{"formula": "Li3CrO4", "sg": "Pmn2_1, orthorhombic", "xc": "r2SCAN+U", "crystallographic density Dx [g cm⁻³]": 2.73, "formation energy with respect to competing phases [meV per atom]": -39}
{"formula": "CaGa9ZrO15(BO3)", "sg": "P63/m", "xc": "DFT (r2SCAN)", "crystallographic density Dx [g cm⁻³]": 5.71, "formation energy with respect to competing phases [meV per atom]": 7, "E_coh [eV per atom]": 5.41}
{"formula": "Sr2Sn3O8", "sg": "P6_3mc, hexagonal", "xc": "DFT (r2SCAN)", "crystallographic density Dx [g cm⁻³]": 5.43, "formation energy with respect to competing phases [meV per atom]": 126, "E_coh [eV per atom]": 4.99}
{"formula": "LaAgIn5", "sg": "P4/mmm, tetragonal", "xc": "DFT (PBEsol)", "crystallographic density Dx [g cm⁻³]": 7.81, "formation energy with respect to competing phases [meV per atom]": 8, "DOS at EF [per eV per atom]": 0.46}
{"formula": "YFeCo3B", "sg": "P6/mmm, hexagonal", "xc": "DFT (r2SCAN)", "crystallographic density Dx [g cm⁻³]": 7.33, "formation energy with respect to competing phases [meV per atom]": 74, "E_coh [eV per atom]": 5.10, "DOS at EF [per eV per atom]": 0.68}
{"formula": "NaBa3PdO6", "sg": "R-3c, rhombohedral", "xc": "DFT (r2SCAN)", "crystallographic density Dx [g cm⁻³]": 6.04, "formation energy with respect to competing phases [meV per atom]": -20, "E_coh [eV per atom]": 4.63, "DOS at EF [per eV per atom]": 0.60}
{"formula": "Sr2Pt3Si5", "sg": "Ibam, orthorhombic", "xc": "DFT (r2SCAN)", "crystallographic density Dx [g cm⁻³]": 8.26, "formation energy with respect to competing phases [meV per atom]": -2, "E_coh [eV per atom]": 5.24, "DOS at EF [per eV per atom]": 0.28}
{"formula": "Tl3Ga5Te8", "sg": "P422", "xc": "DFT (r2SCAN)", "crystallographic density Dx [g cm⁻³]": 6.63, "formation energy with respect to competing phases [meV per atom]": 55, "E_coh [eV per atom]": 2.81}